First-principles data

According to r2SCAN, Ge substituting for Si (next to 2 Pd, 5 Si, 2 Ti and 3 Zr) in Zr2TiPdSi4 [Pm] (25% Ge) has a density of electronic states g(E) within roughly 0.4 eV on either side of the Fermi level of 0.407 states/eV per atom.

At the rVV10 level, an ultrathin sheet of PbZnO2 [P4mm] (2-layer-thick film) (remark: doubtful) shows an electron affinity (EA) of 3.81 eV.

At the PBE level, the (11-20) Al3P2As surface [P3m1] (9.9 Å slab) shows a mean distance to the closest neighbouring atom of 2.376 Å, a slab thickness between the outermost nuclei of 8.578 Å and a shortest interatomic distance of 2.330 Å.

According to LAK, a neutral vacant aluminum site (site 1 of 2) in Al4TaNb3O16 [Immm] (24-atom supercell, elemental reference states) (remark: doubtful: it includes the strain energy of another functional's geometry) has a formation enthalpy of 13.00 eV.

According to LDA, the (010) surface of TaWO4 [Cmmm] (7.1 Å film) has a density of electronic states g(E) within roughly 0.2 eV on either side of the Fermi level of 0.457 states/eV per atom.

According to rev-vdW-DF2, an ultrathin sheet of PbPTe3 [R-3] (1 layer thick) has a cleavage energy Ecl of 0.25 J m-2.

At the PBEsol level, Sn2GeSiO8 [P-1] shows a density ρ of 6.277 g/cm³, a mean distance to the closest neighbouring atom of 1.857 Å, a cell length a of 4.596 Å, a length of lattice vector b of 5.371 Å, a length of lattice vector c of 5.384 Å and a mean nearest-neighbour (NN) distance of germanium for a coordination number of 6 of 1.915 Å.

At the r2SCAN+D3(BJ) level, a sheet of MoPI [P63mc] (3 layers) shows a density of electronic states g(E) within roughly 0.2 eV on either side of the Fermi level of 0.393 states/eV per atom.

According to LDA, the (110) CsCl-type MgRh surface (8.8 Å slab) (remark: doubtful: it includes the strain energy of another functional's geometry) has a surface energy of 1.83 J m-2.

At the PBE+D3 level, 3R-InSe shows a calculated lowest direct band-gap energy E_dir of 0.280 eV. As measured, it has a smallest direct gap of 1.35 eV (rhombohedral).

According to LDA, an ultrathin sheet of tetragonal SnO (3-layer-thick film) has a cleavage energy Ecl of 0.58 J m-2.

At the PBEsol level, the (11-20) Ti2N surface [R-3m] (4.5 Å slab) shows a density of electronic states g(E) within roughly 0.2 eV on either side of the Fermi level of 1.072 states/eV per atom.